First-principles data

[r2SCAN+rVV10] Si(111), with one H on each top Si atom, etch step (*Si)SiBr3 + H2O(g) → *SiH + SiBr3(OH)(g) (H2O breaking the last Si-Si back bond), 1.15 nm² cell (remark: its k-points omit Γ, so the gap may be too wide): slab valence band maximum (VBM) including surface states, relative to vacuum, before reaction = -5.34 eV, vacuum-aligned LUMO level of the starting slab = -3.91 eV, position of the slab's highest occupied electronic level after the step and loss of any gaseous product (vacuum level set to zero) = -5.05 eV
[scalar-relativistic r2SCAN] an isolated pair of neutral Br and Zr atoms, lowest electronic state found, positive if the Zr end is positive: net electric dipole at a pair distance of 0.3 Å = -2.82 D, net electric dipole at a pair distance of 0.35 Å = 0.63 D, net electric dipole at a pair distance of 0.4 Å = 0.63 D, net electric dipole at a pair distance of 0.45 Å = -1.12 D, net electric dipole at a pair distance of 0.5 Å = -0.83 D, net electric dipole at a pair distance of 0.6 Å = -1.33 D
[B2GP-PLYP-D3(BJ)//ωB97X-D3(BJ)] e + Zn(SiCl3)Cl → SiCl3 + ZnCl+ + 2e (dissociative ionization, gas phase) (remark: not checked against measurements): thermochemical threshold at 0 K = 11.95 eV
[a collision-limit estimate on ωB97M(2)//PBE0-D3(BJ)] gas-phase reaction GaMe2(dmae) → GaMe2 + dmae, dmae: 2-dimethylaminoethoxo (remark: not checked against measurements): upper-limit estimate of log10(k_∞ / s⁻¹) at T = 200 °C = -31.5, upper-limit estimate of log10(k_∞ / s⁻¹) at T = 300 °C = -22.4, upper-limit estimate of log10(k_∞ / s⁻¹) at T = 400 °C = -16.1
[B2GP-PLYP-D3(BJ)//ωB97X-D3(BJ)] the gas-phase ion-pair formation e⁻ + CuCl(py) → Cu(py)⁺ + Cl⁻ + e⁻, py: pyridine (remark: not checked against measurements): thermochemical threshold at 0 K = 6.93 eV
[transition-state theory on optB88-vdW//r2SCAN+rVV10] a-Al2O3 (7.2 OH/nm²), reaction OH* + tBuCOOH → O2CtBu* + H2O (tBuCOOH = pivalic acid), 10 Pa gas pressure, 1.11 nm² cell (remark: r2SCAN+rVV10 missed its lab check on sticking probabilities; includes a surface proton's move; one patch of a glass that a learned potential made; the slab has a lower form; with estimated vibrations): log10 of the rate constant from the adsorbed state in s⁻¹ at 250 °C = 9.0
[RPBE//rev-vdW-DF2] dissociation step *CF3C(O)2CHC(CF3)O → *CHC(CF3)O + *CF3C(O)O on the (111) facet of Cu (remark: not checked against measurements): ΔE_rxn (species adsorbed separately) = -1.10 eV
[RPBE//rev-vdW-DF2] MoCl3 on the Si-terminated (110) surface of Mo3Si (remark: the same calculation in rev-vdW-DF2 missed its lab check on binding energies): adsorption free energy in the harmonic approximation at 200 °C and 10 Pa = -1.02 eV, adsorption free energy in the harmonic approximation at 300 °C and 10 Pa = -0.74 eV, adsorption free energy in the harmonic approximation at 400 °C and 10 Pa = -0.45 eV
[PBE0-D3(BJ) on r2SCAN+rVV10 geometries] amorphous silicon oxycarbide with 9% C and no H (modelled as Si42C10O64), reaction Si-O + NH3 → Si-NH2 + H-O of one molecule with one Si-O bond, at one 1.61 Å bond picked as typical, with the attacked Si bonded to 4 O, and the leaving O to 2 Si at an angle of 122° to the bond (remark: the same calculation in r2SCAN+rVV10 missed its lab check on reaction energies; the glass is a bond-switching model; other bonds change too): product-state energy with the free molecule plus empty glass as the zero of energy (negative = more stable) = 0.95 eV
[CCSD(T)//ωB97X-D3(BJ)] the gas-phase ion-pair formation e⁻ + AlHCl → AlH⁺ + Cl⁻ + e⁻ (remark: not checked against measurements): thermochemical threshold at 0 K = 8.36 eV
[r2SCAN meta-GGA] zinc-blende GeSi (F-43m), Ag on Si's site: r_min(Ag–Ge), charge state q = 0 = 2.44 Å, distance of the Ag atom from the lattice site, charge 0 = 0.02 Å, r_min(Ag–Ge), charge state q = -1 = 2.42 Å, distance of the Ag atom from the lattice site, charge -1 = 0.02 Å, r_min(Ag–Ge), charge state q = -2 = 2.41 Å, distance of the Ag atom from the lattice site, charge -2 = 0.04 Å
[r2SCAN+rVV10] WF6 on the clean bixbyite Y2O3(111) surface, molecularly adsorbed at 0.52 per nm² (remark: not checked against measurements): adsorption energy (negative if bound) = -3.22 eV
[r2SCAN meta-GGA] amorphous In-Ga-Zn oxide (In:Ga:Zn = 5:1:6), Zn atom (bonded to 3 O; to 4 O without the defect; 1.53 Å from the defect) at an O vacancy (charge 0; the missing O was bonded to 1 In, 1 Ga and 1 Zn; nearest metals Zn at 1.5 Å, Ga at 1.7 Å, In at 2.7 Å, Zn at 3.2 Å and Zn at 3.4 Å) (remark: such values missed their lab check; a learned potential made the glass; it may ionize in a larger cell): C_Q(⁶⁷Zn) = 19.6 MHz, electric field gradient asymmetry parameter = 0.28
[LDA on r2SCAN+rVV10 geometries] slab model of the monoclinic ZrO2 (001) surface (P21/c, free-standing, 6 cation layers), with 2 adsorbed HCl per face in a 27 Å² surface unit cell (remark: not checked against measurements; sensitive to the arrangement of H): absolute difference in E_vac between the top and bottom surfaces = 0.01 eV
[r2SCAN+rVV10] pseudomorphic Pd film on Os(0001), 1 atomic layer: surface work function = 4.97 eV, minimum interatomic distance between the first monolayer and substrate Os = 2.74 Å, mean Bader charge per first-layer atom = -0.12 e, layer-resolved Hirshfeld spin moment per atom of the top layer, absolute value = 0.00 μ_B, first moment of the top layer's d-projected DOS relative to E_F = -2.33 eV
[RPBE + Boltzmann transport] A15 Mo3Ge (remark: the same calculation in r2SCAN missed its lab check): phonon-limited electrical resistivity at 295 K = 16.9 μΩ cm, phonon-limited electrical resistivity at 373 K = 21.8 μΩ cm, phonon-limited electrical resistivity at 673 K = 40.2 μΩ cm
[ωB97M-V//r2SCAN+rVV10] amorphous SiO2 bearing 4.1 OH per nm², with adsorbed CO2, coverage 0.69 per nm², reacted: its C on 1 O, 1 of its O on 1 Si, inserted into a surface bond, and in the surface 1 Si-O bond opened (remark: the same calculation in r2SCAN+rVV10 missed its lab check; one small patch, and a learned potential made the glass; the surface is metastable, as it has a lower form; other products may be lower): energy of reactive adsorption from the gas phase, negative for exothermic adsorption = -0.50 eV
[r2SCAN meta-GGA] an extra Mg atom in amorphous SiO2 with one OH group to six Si, mean over cells' lowest sites (remark: not checked against measurements; the glass is a bond-switching model): charge-state transition level (+2/0) referenced to the VBM = 3.30 eV
[r2SCAN meta-GGA] amorphous indium zinc oxide with an atomic In:Zn ratio of 1:1, O atom (bonded to 3 In and 1 Zn; 3.43 Å from the defect) at an O vacancy (charge +2; the missing O was bonded to 3 In and 2 Zn; nearest metals In at 2.0 Å, In at 2.4 Å, Zn at 2.5 Å, Zn at 2.7 Å and In at 2.7 Å) (remark: such values missed their lab check; a learned potential made the glass; the sign means little, as η is near 1): C_Q (e²qQ/h) of ¹⁷O = -1.52 MHz, electric field gradient asymmetry parameter = 0.93
[rev-vdW-DF2//r2SCAN+rVV10] ZnF2 (110) surface, reaction Zn(CH3)2* → Zn vacancy + Zn(CH3)2(g) at a top Zn atom (originally bonded to 5 F), 1.65 nm^2 surface supercell (remark: not checked against measurements; a state may be metastable): ΔE_des of the etch product = 0.38 eV
[RPBE ΔSCF on r2SCAN+rVV10 geometries] (2×2)-O/Ru(0001) (0.25 ML, hcp hollow), surface Ru atom (bonded to O and 9 Ru, and to Cl of the adsorbate; 1.1 Å below the adsorbate-free surface's top heavy atom; one of 2 alike) beside reacted MoOCl4 (split into Cl3MoO (on O and Ru) and Cl (on Ru)), at a coverage of 0.99/nm² (remark: its lab check passed, but had no case like this; other products may be lower): binding energy of the Ru 3d5/2 photoemission line (zero at the Fermi level, calibrated using one measured line) = 280.14 eV, Ru 3d5/2 binding energy shift relative to the substrate peak = 0.15 eV
[r2SCAN+rVV10 on rescaled rev-vdW-DF2 geometries] outward carbon transport at the (111)-oriented iridium surface, 1.7 C nm⁻², initial state: lowest-energy site 2.15–4.3 Å deep, final state: lowest-energy site ≤ 2.15 Å deep: overall barrier height excluding zero-point energy = 2.36 eV
[ωB97M-V without VV10//ωB97X-D3(BJ)] gaseous Ru(acac)3, name: tris(acetylacetonato)ruthenium: electric dipole moment = 0.85 D
[rev-vdW-DF2] the reaction (Cp)* → CHCHCHCHCH* on Si-terminated TaSi2(10-12) (remark: not checked against measurements): ΔE_rxn (species adsorbed separately) = -0.26 eV
[r2SCAN+rVV10] Y in place of Zr paired with a vacancy of O at the 180° domain wall on (010) in polar orthorhombic (Pca21) ZrO2, with the tetragonal pattern kept and the polar layers in register, charge +1, defect at (0, 0, 0) and (-0.25, -0.25, 0.25) of the non-polar parent's cell, 3-fold O site, one defect per 54 Å² of wall, wall moving with oxygen staying in its cation tetrahedron (remark: not checked against measurements; the wall slides freely from some places; only estimated from the clean wall's barrier; uncorrected for its images' field, which can attract the wall): overall energy barrier for the domain wall to pass the defect, easier direction = 1.175 eV, largest overall uphill energy for the domain wall to get past the defect, harder of the two directions = 1.208 eV
[HSE06 (partly with r2SCAN force constants) + T-matrix and Boltzmann transport] zinc indium gallium oxide ZnInGaO4 (R3m), Zn-site La, orientationally averaged, ordered configuration, 1×10²⁰ cm⁻³ defects in the +1 charge state, without scattering by free carriers (remark: the same calculation in r2SCAN missed its lab check on dopants that give free carriers; the real, disordered material conducts heat much less well): lattice thermal conductivity at room temperature with defect scattering from the mass difference only = 21.7 W/mK
[transition-state theory on r2SCAN+rVV10] clean (110) surface of molybdenum, reaction C3H7Si* → C3H7* + Si* at a full inhibitor layer of trichloro(propyl)silane (bound by Si(nPr)Cl3 → SiC3H7* + 3 Cl*; 2.0 per nm²), simulation cell cross-section 1.54 nm² (remark: this method missed its lab check on layers' densities and losses; other bonds change too; the product can fall back, so it assumes a further step that takes 1 s; the products may lie far above their lowest places): log10 of the net rate per site in s⁻¹ at 150 °C, ignoring competing reactions = -18.0, log10 of the net rate per site in s⁻¹ at 250 °C, ignoring competing reactions = -14.6, log10 of the net rate per site in s⁻¹ at 350 °C, ignoring competing reactions = -12.2, log10 of the net rate per site in s⁻¹ at 450 °C, ignoring competing reactions = -10.5
[r2SCAN with spin–orbit coupling] TaSiAs (P4/nmm), at the r2SCAN equilibrium geometry: a-axis ρ₀λ figure of merit in the constant-mean-free-path approximation = 38.9 ×10⁻¹⁶ Ω m², (ρ₀λ)_c, constant mean free path = 35.7 ×10⁻¹⁶ Ω m², resistivity × mean free path (constant MFP, based on direction-averaged conductivity) = 37.8 ×10⁻¹⁶ Ω m²
[r2SCAN+rVV10//rev-vdW-DF2] MoF6 in the solid state, molecular crystal, orthorhombic, sp. gr. Pnma, 4 f.u. per unit cell (remark: the same calculation in rev-vdW-DF2 missed its lab check on differences between like compounds; the volume may be wrong, to judge by measurements): electronic sublimation energy (no vibrational corrections) = 53.0 kJ mol⁻¹, molar sublimation enthalpy Δ_subH_m(298 K) = 48.0 kJ mol⁻¹
[r2SCAN meta-GGA] H interstitial in amorphous Ga-Zn-O (Ga:Zn = 5:1) (remark: a learned potential made the glass; probably too shallow; leaves out levels buried in the valence band): inter-site standard deviation of the occupied Kohn-Sham eigenvalue of H, charge -1 = 0.17 eV
[ωB97M-V//PBE0-D3(BJ)] the gas-phase reaction Rh(CH2CHCH2)3 → Rh(CH2CHCH2) + CH2CHCH2CH2CHCH2 (remark: this method missed its lab check on main-group barriers; the saddle lies below the separated products): single-step activation enthalpy at 298 K = 120.9 kJ mol⁻¹
[r2SCAN + T-matrix and Boltzmann transport] 4H-SiC, C-site vanadium, 4H polytype, quasi-cubic (k) C site, neutral, 3 unpaired electrons, V relaxed off the site, like an interstitial beside a vacancy, 1e20 defects/cm³, 300 K, relaxation-time approximation (remark: this method missed its lab check; leaves out scattering by the defect's spin or reorientation): ν at 50% cumulative κ_L = 2.4 THz, MFP at the 50% point of the phonon thermal conductivity accumulation function = 1900 nm